- the gas-phase dissociative electron attachment e⁻ + PhNO2 → C6H4NO2 (SMILES O=[N+]([O-])c1[c]cccc1) + H⁻, parent molecule: nitrobenzene: r²SCAN-D4//ωB97X-D3(BJ) (remark: not checked against measurements) thermodynamic threshold (T = 0 K) 4.00 eV
- Mg on Zn's site with added H near the interface of amorphous HfO2 on amorphous InGaZn4O7, 2.3 Å into the amorphous InGaZn4O7 from interface 1: r2SCAN (remark: one site in one model; this method missed its lab check) oxygen-hydrogen bond length, charge state +1 0.980 Å, ν̃_harm(O-H), charge state +1 3387 cm-1, anharmonic O-H stretch vibration wavenumber, q = +1 3089 cm-1, harmonic O–D stretching frequency, charge state +1 2466 cm-1, anharmonic O-D stretching frequency, charge state +1 2309 cm-1